[r²SCAN] CsGa₄O₄H₃F₈(10-1) [Pm]: specific surface energy = 0.72 J m-2
[r²SCAN] Ta₄In₃BaO₁₂(10-17) [R-3m]: specific surface energy = 0.90 J m-2
[r²SCAN] FeWSi(331) [F-43m], non-spin-polarized (remark: may be polar): specific surface energy = 3.26 J m-2
[r²SCAN] Ba3ZnTa2O9 [P-3m1], (10-10) surface: specific surface energy = 1.11 J m-2